Calculated properties

r²SCAN predicts that Er-124 (Ba₂ErCu₄O₈) has a plasma energy of 2.41 eV, a √⟨v_F²⟩ of 4.48 ×10⁵ m/s, an electrical resistivity times electron MFP of 39.4 ×10⁻¹⁶ Ω m², a lowest plasma frequency ω_p of 0.54 eV, a maximum plasma frequency of 3.98 eV and a ρλ product along the best axis of 14.9 ×10⁻¹⁶ Ω m².
r²SCAN predicts that Cr₃Mn [P4/mmm] has a plasma energy of 3.61 eV, a √⟨v_F²⟩ of 3.76 ×10⁵ m/s, an electrical resistivity times electron MFP of 15.1 ×10⁻¹⁶ Ω m², a lowest plasma frequency ω_p of 3.22 eV, a maximum plasma frequency of 4.29 eV and a ρλ product along the best axis of 11.0 ×10⁻¹⁶ Ω m².
r²SCAN gives IrCuZn [P3m1] a plasma energy of 6.46 eV, a √⟨v_F²⟩ of 6.04 ×10⁵ m/s, an electrical resistivity times electron MFP of 9.48 ×10⁻¹⁶ Ω m², a lowest plasma frequency ω_p of 5.71 eV, a maximum plasma frequency of 6.80 eV and a ρλ product along the best axis of 8.60 ×10⁻¹⁶ Ω m².
r²SCAN gives FeNiRhGa [F-43m] a plasma energy of 5.67 eV, a √⟨v_F²⟩ of 4.00 ×10⁵ m/s, an electrical resistivity times electron MFP of 8.78 ×10⁻¹⁶ Ω m² and a spin polarization P of the electric current of 76 %.
r²SCAN gives perovskite-type GdRh₃B a plasma energy of 3.53 eV, a √⟨v_F²⟩ of 3.99 ×10⁵ m/s, an electrical resistivity times electron MFP of 18.4 ×10⁻¹⁶ Ω m² and a spin polarization P of the electric current of 31 %.
r²SCAN gives Ru2FeGa [Fm-3m] a plasma energy of 4.15 eV, a √⟨v_F²⟩ of 3.57 ×10⁵ m/s and an electrical resistivity times electron MFP of 11.2 ×10⁻¹⁶ Ω m².
r2SCAN+rVV10 gives Na₃BaYb₂BiSb₂ [Amm2] a plasma energy of 0.60 eV, a √⟨v_F²⟩ of 1.60 ×10⁵ m/s, an electrical resistivity times electron MFP of 437 ×10⁻¹⁶ Ω m², a lowest plasma frequency ω_p of 0.47 eV, a maximum plasma frequency of 0.67 eV and a ρλ product along the best axis of 334 ×10⁻¹⁶ Ω m².
r²SCAN gives MgPdSn3 [C2/m] a plasma energy of 4.23 eV, a √⟨v_F²⟩ of 7.16 ×10⁵ m/s, an electrical resistivity times electron MFP of 20.9 ×10⁻¹⁶ Ω m², a lowest plasma frequency ω_p of 3.35 eV, a maximum plasma frequency of 5.30 eV and a ρλ product along the best axis of 14.3 ×10⁻¹⁶ Ω m².